Computed values

HSE06 gives TaW2B6 (R-3m, No. 166) (remark: doubtful: the cell and its end members may not have kept one structure) an E_mix (ref. TaB2 and WB2, both P6/mmm) of -22.38 meV per atom.